* Pnnm CaCl2(110) on I-42d SiO2(100): r2SCAN+rVV10 with HSE06 band edges valence band offset (CaCl2 relative to SiO2) 1.64 eV, conduction band offset (CaCl2 relative to SiO2) 0.86 eV
* P21/m HfSe3(001) covered by P-4m2 InGaP2(001) [zincblende (100)]: r2SCAN+rVV10 with HSE06 band edges valence band offset (InGaP2 relative to HfSe3) 0.64 eV, conduction band offset (InGaP2 relative to HfSe3) 1.59 eV
* Fd-3m La2Zr2O7(110) on R-3m SnSb2Te4(0001): r2SCAN+rVV10 with HSE06 band edges valence band offset (La2Zr2O7 relative to SnSb2Te4) -1.91 eV, conduction band offset (La2Zr2O7 relative to SnSb2Te4) 3.41 eV
* C2/c CaGa4O7(20-1) covered by P63/mmc BN(0001): r2SCAN+rVV10 with HSE06 band edges valence band offset (BN relative to CaGa4O7) 0.16 eV, conduction band offset (BN relative to CaGa4O7) 1.20 eV
* F-43m CdS(100) covered by P42/ncm AuBr(001): r2SCAN+rVV10 with HSE06 band edges valence band offset (AuBr relative to CdS) -0.24 eV, conduction band offset (AuBr relative to CdS) 0.15 eV
* Fm-3m MgO(100) covered by F-43m CdTe(100): r2SCAN+rVV10 with HSE06 band edges valence band offset (CdTe relative to MgO) 2.44 eV, conduction band offset (CdTe relative to MgO) -2.96 eV
* I-42d ZnGeP2(110) on F-43m GaP(110): r2SCAN+rVV10 with HSE06 band edges (remark: not checked against measurements) valence band offset (ZnGeP2 relative to GaP) 0.10 eV, conduction band offset (ZnGeP2 relative to GaP) -0.24 eV
* Fm-3m CaS(100) on F-43m GaN(100): r2SCAN+rVV10 with HSE06 band edges valence band offset (CaS relative to GaN) -0.36 eV, conduction band offset (CaS relative to GaN) 0.03 eV
* F-43m BAs(110) covered by P-43n Ag3PO4(110): r2SCAN+rVV10 with HSE06 band edges valence band offset (Ag3PO4 relative to BAs) -1.48 eV, conduction band offset (Ag3PO4 relative to BAs) -1.47 eV
* Pm-3m Sr3BiN(100) on P21/c TaON(100): r2SCAN+rVV10 with HSE06 band edges valence band offset (Sr3BiN relative to TaON) 1.87 eV, conduction band offset (Sr3BiN relative to TaON) -0.48 eV
* R3m KNO3(11-20) covered by P63/mmc WSe2(0001): r2SCAN+rVV10 with HSE06 band edges valence band offset (WSe2 relative to KNO3) 2.82 eV, conduction band offset (WSe2 relative to KNO3) -0.82 eV
* Ibam Ba2ZnSb2(010) on P63mc CdSe(11-20): r2SCAN+rVV10 with HSE06 band edges valence band offset (Ba2ZnSb2 relative to CdSe) 0.60 eV, conduction band offset (Ba2ZnSb2 relative to CdSe) -0.24 eV
* F-43m InAs(111)A covered by R-3m B(10-11): r2SCAN+rVV10 with HSE06 band edges valence band offset (B relative to InAs) 0.28 eV, conduction band offset (B relative to InAs) 2.04 eV
* R-3m KTbS2(10-14) covered by Ia-3 Mg3P2(110): r2SCAN+rVV10 with HSE06 band edges (remark: 4f levels left out) valence band offset (Mg3P2 relative to KTbS2) 1.04 eV, conduction band offset (Mg3P2 relative to KTbS2) 0.13 eV
* P4/nmm CaHBr(001) covered by P-3m1 Ge2Sb2Te5(0001): r2SCAN+rVV10 with HSE06 band edges valence band offset (Ge2Sb2Te5 relative to CaHBr) 2.60 eV, conduction band offset (Ge2Sb2Te5 relative to CaHBr) -2.22 eV
* Pnma Tl2BeF4(100) on Fd-3m MgAl2O4(111): r2SCAN+rVV10 with HSE06 band edges valence band offset (Tl2BeF4 relative to MgAl2O4) -0.64 eV, conduction band offset (Tl2BeF4 relative to MgAl2O4) -2.85 eV